Calculated properties

According to AM05, tetragonal Y2SeO6 (No. 121) (-1% (110) biaxial strain) has a conduction-band effective mass of 0.78 m₀.

According to PET-OMat-S (machine-learned potential), InCr4NiSe8 (F-43m) has a bulk modulus K of 66 GPa.